Computed values

Calculations on Pd2GeSi (space group Pmn21, no. 31) with DFT (r2SCAN) yield an avg. Bader vol. (Pd) of 16.9 Å³, an avg. Bader vol. (Ge) of 15.1 Å³ and an avg. Bader vol. (Si) of 12.9 Å³.
With r2SCAN+rVV10, we obtain for TiHSeCl (space group R3m, no. 160) an avg. Bader vol. (Ti) of 8.7 Å³, an avg. Bader vol. (H) of 4.8 Å³, an avg. Bader vol. (Se) of 26.0 Å³ and an avg. Bader vol. (Cl) of 23.4 Å³.
Calculations on Pd6AuSn2 (space group C2/m, no. 12) with DFT (r2SCAN) yield an avg. Bader vol. (Pd) of 16.2 Å³, an avg. Bader vol. (Au) of 17.8 Å³ and an avg. Bader vol. (Sn) of 15.9 Å³.
Calculations on La3Bi2Se (space group Immm, no. 71) with r2SCAN+rVV10 yield an avg. Bader vol. (La) of 24.8 Å³, an avg. Bader vol. (Bi) of 45.5 Å³ and an avg. Bader vol. (Se) of 36.4 Å³.
Calculations on Y8As3Se5 (space group R-3m) with DFT (r2SCAN) yield an avg. Bader vol. (Y) of 16.0 Å³, an avg. Bader vol. (As) of 33.0 Å³ and an avg. Bader vol. (Se) of 32.3 Å³.
With DFT (r2SCAN), we obtain for FeNi3 (space group Pnma, no. 62) an avg. Bader vol. (Fe) of 10.3 Å³ and an avg. Bader vol. (Ni) of 11.0 Å³.
Calculations on Ba4Pd2Si21 (space group Ama2, no. 40) with DFT (r2SCAN) yield an avg. Bader vol. (Ba) of 25.7 Å³, an avg. Bader vol. (Pd) of 23.2 Å³ and an avg. Bader vol. (Si) of 19.6 Å³.
Calculations on MgMoNi14 (space group P4/mmm) with DFT (r2SCAN) yield an avg. Bader vol. (Mg) of 4.7 Å³, an avg. Bader vol. (Mo) of 12.9 Å³ and an avg. Bader vol. (Ni) of 11.4 Å³.
With r2SCAN+U, we obtain for Rb2K3PuO6 (space group C2/m, no. 12) an avg. Bader vol. (Rb) of 25.3 Å³, an avg. Bader vol. (K) of 21.1 Å³, an avg. Bader vol. (Pu) of 13.3 Å³ and an avg. Bader vol. (O) of 17.1 Å³.
With DFT (r2SCAN), we obtain for HfNb3O6 (space group R-3) an avg. Bader vol. (Hf) of 10.4 Å³, an avg. Bader vol. (Nb) of 12.2 Å³ and an avg. Bader vol. (O) of 14.6 Å³.
With r2SCAN+rVV10, we obtain for CrVTe4 (space group C2/m, no. 12) an avg. Bader vol. (Cr) of 11.9 Å³, an avg. Bader vol. (V) of 11.5 Å³ and an avg. Bader vol. (Te) of 33.0 Å³.
Calculations on Tl2HgSiSe4 (space group I-42m, no. 121) with r2SCAN+rVV10 yield an avg. Bader vol. (Tl) of 27.6 Å³, an avg. Bader vol. (Hg) of 24.4 Å³, an avg. Bader vol. (Si) of 8.6 Å³ and an avg. Bader vol. (Se) of 31.4 Å³.